Computed values

Calculations on a neutral Ti-on-Ta antisite defect in TaTiN2 (P-3m1) (36-atom cell) with r2SCAN+SOC yield a density of states within about 0.4 eV of the Fermi energy of 0.534 states/eV per atom.

With PBE, we obtain for a Bi substitutional on Hg in ZnHgC2O6 (R-3) (1 in 4) (remark: doubtful) a substitutional energy of -1.1 eV.

With HSE06, we obtain for GaInAs2 (11-20) (P3m1) (6.2 Å film) a calculated bandgap of 1.5 eV. As measured, bulk Ga0.5In0.5As (alloy, F-43m) has a band gap of 0.75 eV.

With PBE+D3(BJ), we obtain for a neutral native S interstitial in SnSSe (P63mc) (under +1.6% of biaxial strain in the (0001) plane (on the ordered crystal's own axes), 24-atom cell, from the pure elements) a defect formation enthalpy ΔHf of 0.9 eV.

Calculations on SnSi5C6 (Cm) with GFN1-xTB (tight binding) (remark: doubtful) yield a harmonic average of the effective mass of holes over crystal directions of 0.903 m_e.

Calculations on a neutral Ga vacancy (site 1 of 2) in AlGa2As3 (Cm) (under -1.6% of biaxial strain in the (10-10) plane ({211} on the underlying cubic axes), 24-atom cell, from the pure elements) with MACE-MPA-0 (machine-learned potential) yield a defect formation enthalpy ΔHf of 2.6 eV.

Calculations on the (11-20) facet of sodium bismuth disulfide (NaBiS2) (R-3m) (8.0 Å film) with PBEsol yield a valence band maximum below the vacuum level of 4.8 eV.

Calculations on a (10-10) film of NiCu2Al3 (about 7 Å thick ({211} on the underlying cubic axes), with Sn for the outermost Al) with PBEsol yield an average distance from each atom to its closest neighbor of 2.470 angstrom, a vertical height h between the lowest and highest atoms of 6.590 angstrom and a distance from a substituted site to the nearest host atom in the film of 2.549 angstrom.

With PBEsol, we obtain for Pb substituting for In (next to 3 In and 11 Li) in Li5In4 (P-3m1) (1 in 16) a density of states within about 0.4 eV of the Fermi energy of 0.171 states/eV per atom.

With LDA, we obtain for an Ag substitutional on Zn in ZnCdSeTe (R3m) (1 in 7) (remark: doubtful: it includes the strain energy of another functional's geometry) a substitutional energy of 1.5 eV.

Calculations on InAl4P5 (R3m) with PBEsol yield a me* of 0.34 m_e.

Calculations on Ge5Si (010) (Imm2) (12.1 Å film, hydrogen-capped) with WC yield an E_vac − E_CBM of 3.6 eV.

With PBEsol, we obtain for a (110) film of CoAgAl2 (about 8 Å thick (on the ordered crystal's own axes), with Ru for the outermost Al) an average distance from each atom to its closest neighbor of 2.513 angstrom, a vertical height h between the lowest and highest atoms of 6.798 angstrom and a distance from a substituted site to the nearest host atom in the film of 2.439 angstrom.

Calculations on the (110) surface of FeAl (Pm-3m) (8.1 Å film) with PBE+rVV10L yield a magnetic moment per atom of 0.7 μB per atom.

With PBE, we obtain for the (010) surface of Co2Ag2Al3 (Cm) (5.7 Å film) a surface energy σ of 1.6 J m⁻².

Calculations on a Ta substitutional on Sc in CuScSi (P31m) (1 in 9) with PBE (remark: doubtful: it includes the strain energy of another functional's geometry) yield a substitutional energy of 1.3 eV.